Crystal  Space group  Functional  Remark  Largest spin moment on one atom [μB]
AuUCsTe₃  Cmcm, no. 63  PBEsol  doubtful: the result may have an error that comes from the set-up or the analysis  2.037